Crystal  Space group  Case  Functional  Surface energy [J/m^2]
Al4NiCo2 (11-20)  R3m  t_film = 4.1 Å  GGA-PBEsol  1.93
IrV3Zr2 (10-10)  P6_3/mmc  t_film = 8.9 Å  r²SCAN  2.45